Simulation summary

Al1 Sc3 Zn2 (space group Cmmm, #65); r2SCAN+rVV10; bulk modulus: 84 GPa
F3 Y1 (space group P-3c1, #165); r²SCAN; bulk modulus: 137 GPa
Cu2PS4 (space group I-42m); r²SCAN; bulk modulus: 49 GPa
O4 W1 Zr1 (space group I41/amd, #141); r²SCAN; bulk modulus: 282 GPa
Bi4 O19 Ru6 (space group P1, #1); r²SCAN; bulk modulus: 81 GPa
Cr2 O6 U1 (space group P-31m, #162); r2SCAN+U; bulk modulus: 218 GPa
Ba3 Hg1 Tl1 (space group Cmcm, #63); r2SCAN+rVV10; bulk modulus: 18 GPa
Al1 Ge3 Ti2 (space group Amm2, #38); r2SCAN+rVV10; bulk modulus: 123 GPa